Simulation summary

PBEsol gives isolated Mn(ads) on biaxially strained Ti(0001) (ε = −3%, compressive) (remark: probably depends on the cell's size; functionals disagree on its spin; the clean slab's structure differs between functionals) a nearest-neighbor Ti distance at the saddle point of the minimum-barrier hop of 2.40 Å, a perpendicular height at the transition state for the most favourable hop, referenced to the clean surface's highest atom of 1.53 Å and an absolute Hirshfeld spin moment of the adatom at the saddle point of the easiest hop of 3.79 μB.